Q: What does rMS-RPBEl give for ZrPtPdMg [F-43m]?
A: The V/N is 17 Å3/atom.